Computed values

HfMo2TiO8 (P2/m), +1.5% uniaxial strain along [001]
functional: DFT-HSE06
magnetization M: 0.3 μ_B/atom

W2Mo5CrN8 (Pm, no. 6)
functional: SevenNet-0 (machine-learned potential)
mean atomic volume: 10 A^3/atom